{"formula": "low-density a-InGaZnO₄ (ρ = 4.75 g/cm³)", "case": "In atom (bonded to 5 O at 2.08 to 2.31 Å), undefected host, quenched structure no. 1", "xc": "r²SCAN with semicore states", "remark": "such values missed their lab check, which had only other elements; a learned potential made the glass", "indium-115 quadrupolar coupling C_Q [MHz]": -209}